First-principles data

Crystal; Case; Theory; Remark; Result
SiOCH model surface of methylated a-SiO2 (2.8 Si-CH3/nm², 1.4 OH/nm²); isopropanol adsorbed, surface cell area 1.45 nm², p = 10 Pa; transition-state theory on optB88-vdW//r2SCAN+rVV10; "not checked against measurements; one patch of a glass that a learned potential made; the slab may have a lower form"; log10(θ) at adsorption-desorption equilibrium for the intact molecule, 250 °C, reactions ignored -4.4
the gas-phase dissociation SiF3(NH3) → SiF3 + NH3; -; r2SCAN-D4//ωB97X-D3(BJ); not checked against measurements; D_0 0.51 eV
monoclinic-phase HfO2(-111) with no adsorbates; reaction Hf(NMe2)4 → Hf(NMe2)3* + NMe2* (dissociative adsorption), 1.31 nm² simulation cell; r2SCAN+rVV10; "other bonds change too; the saddle covers only a later part of the step"; "zero-point energy correction to the activation energy from the adsorbed state -0.03 eV; change in the transition-state energy on including ZPE, versus separated reactants -0.04 eV"
gas-phase ion-pair formation e⁻ + AlMe2(OMe) → AlMe2⁺ + OCH3⁻ + e⁻; -; r2SCAN-D4//ωB97X-D3(BJ); not checked against measurements; thermochemical reaction threshold ΔE(0 K) 9.59 eV
cleavage of free HOCO⁺ into CO2 and H with the charge retained on the H fragment; parent molecule: hydroxyformyl radical; ωB97M-V//ωB97X-D3(BJ); not checked against measurements; 0 K dissociation energy 5.46 eV
gaseous SiHClI; name: chloroiodosilyl radical; binary-encounter-Bethe (BEB) theory on Hartree-Fock orbitals with an ωB97M-V threshold; not checked against measurements; "Maxwell-averaged electron ionisation rate coefficient ⟨σv⟩ at Te = 2 eV 5.1e-16 m³/s; Maxwell-averaged electron ionisation rate coefficient ⟨σv⟩ at Te = 3 eV 3.7e-15 m³/s; Maxwell-averaged electron ionisation rate coefficient ⟨σv⟩ at Te = 5 eV 2.1e-14 m³/s; Maxwell-averaged electron ionisation rate coefficient ⟨σv⟩ at Te = 10 eV 9.7e-14 m³/s"
a-InGaO (In:Ga = 1:1); "Ga atom (bonded to 6 O; 3.29 Å from the defect) at an O vacancy (charge 0; the missing O was bonded to 1 In and 2 Ga; nearest metals Ga at 1.6 Å, In at 1.6 Å, Ga at 2.7 Å, Ga at 3.0 Å and In at 3.2 Å)"; r2SCAN; "such values missed their lab check; a learned potential made the glass"; "C_Q (e²qQ/h) of ⁷¹Ga -11.3 MHz; EFG tensor asymmetry 0.45"
bare CoSi2(111), ending in a Si-Co-Si trilayer; "F atom (in F3S; bonded to S; one of 3 alike) of reacted SF6 (split into F3S (on Co) and 3 × F (on Si)), coverage 0.91 per nm²"; RPBE ΔSCF on r2SCAN+rVV10 geometries; "its lab check passed, but had no case like this; other products may be lower"; F 1s core-level binding energy relative to EF (calibrated against one experimental peak) 686.26 eV